With HSE06, we obtain for Mn on Ga's site next to a vacancy of N in wurtzite GaN [P63mc] (charge +1, spin 2, about Cs symmetry, nucleus: Ga with 3 N at 1.93 to 1.95 Å, 3.26 Å from the atom with the most spin, mean of 2 alike) (remark: the isotropic part lacks core polarization) a gallium-69 hyperfine parameter along the principal axis of weakest coupling of 12.5 MHz, a ⁶⁹Ga A-tensor eigenvalue of intermediate magnitude of 13.0 MHz and a ⁶⁹Ga A-tensor eigenvalue of largest magnitude of 16.5 MHz.